Computed values

compound	symmetry	method	result	experiment
wolframite-type ZnMoO4	-	an optimally tuned hybrid with spin-orbit coupling	theoretical electronic band gap 4.00 eV	band gap 3.22 eV (wolframite)
ZrTe	P4/nmm	DFT-r2SCAN	incompressibility 42 GPa	-